DFT results

compound	case	functional	shortest Mo–Mo bond [Å]	longest Mo–Mo bond [Å]	Mo–N bond length to the adsorbate [Å]
bare Mo(110)	surface Mo atom (bonded to 10 Mo, and to N of the adsorbate; 0.1 Å above the adsorbate-free surface's top heavy atom; one of 3 alike) beside adsorbed atomic N, coverage 0.89 per nm²	r2SCAN+rVV10	2.70	3.16	1.95